## Si(001)–Si$_4$O$_5$N$_2$ interface, Si atom (bonded to 4 Si at 2.37 to 2.43 Å; 2.9 Å from the defect's centre; 2.1 Å into the Si from the interface) at interstitial H (charge -1; 1.0 Å into the Si from the interface) in a stack
HSE06 ΔSCF results
remark: atoms' shifts narrowly missed their lab check; one small model of the interface; a bond of the stack has broken; the frozen core made Si's shifts 12% too large in test molecules
Si 2p binding energy shift with respect to the same atom without the defect: -0.50 eV

## Si(001)–SiO$_2$ interface, Si atom (bonded to 1 H at 1.45 Å and 3 O at 1.62 to 1.65 Å; bonded to the added H; 1.9 Å into the amorphous SiO2 from the interface) at a regular Si-Si bond with added 2 H (charge 0; 1.2 Å into the amorphous SiO2 from the interface) in a stack
PBEsol ΔSCF on HSE06 geometries results
remark: atoms' shifts narrowly missed their lab check; one small model of the interface; the frozen core made Si's shifts 12% too large in test molecules; includes this model's interface dipole
Si 2p binding energy shift with respect to the average in the interior of defect-free silicon: 2.94 eV
silicon 2p chemical shift excluding final-state screening, referred to the average photoemission line inside the Si without the defect: 1.06 eV
final-state shift ΔE$_{FS}$(Si 2p) from the mean line inside defect-free Si: 1.88 eV